Simulation summary

DFT-PBE run on Ba2CuTlO5 [P4/mmm], +3% biaxial strain in the (001) plane, other dimensions held finished: mean in-plane stress, positive in tension = 5.113 GPa
DFT-PBE run on KZnP [P6_3/mmc, hexagonal], (0001)-plane biaxial strain: +2% finished: mean in-plane stress, positive in tension = 2.546 GPa
DFT-PBE run on W2MoO9 [Cmmm, orthorhombic], (001)-plane biaxial strain: +1.5% finished: mean in-plane stress, positive in tension = 6.194 GPa
DFT-PBE run on Pb2SnTiO6 [P4mm, tetragonal], (001)-plane biaxial strain: -1.5% (remark: doubtful) finished: mean in-plane stress, positive in tension = 0.126 GPa
DFT-PBE run on CsRbSn2Br6 [P4/mmm, tetragonal], (100)-plane biaxial strain: +2% finished: mean in-plane stress, positive in tension = 0.854 GPa
DFT-PBEsol run on KLaNBr [R3m], +1.6% biaxial strain in the (11-20) plane, other dimensions held finished: mean in-plane stress, positive in tension = 1.524 GPa
DFT-PBE run on Rb2PbO3 [Cmc21], -3% biaxial strain in the (001) plane, other dimensions held finished: mean in-plane stress, positive in tension = -2.969 GPa
DFT-PBEsol run on Zn3O4 [Fd-3m, cubic], (111)-plane biaxial strain: +2.4%, cell clamped out of plane finished: mean in-plane stress, positive in tension = 7.764 GPa
DFT-r2SCAN run on HfTiO4 [Pmmm], +2% biaxial strain in the (001) plane, other dimensions held finished: mean in-plane stress, positive in tension = 11.63 GPa
DFT-PBE run on GaAlSb2 [C2/m], -2% biaxial strain in the (001) plane finished: mean in-plane stress, positive in tension = -2.194 GPa
DFT-PBE run on Mg2CdPb [Pmm2, orthorhombic], (100)-plane biaxial strain: -2% finished: mean in-plane stress, positive in tension = -1.528 GPa
DFT-PBE run on Hf4Co7Ge6 [Im-3m, cubic], (110)-plane biaxial strain: +0.75% (remark: doubtful) finished: mean in-plane stress, positive in tension = 2.622 GPa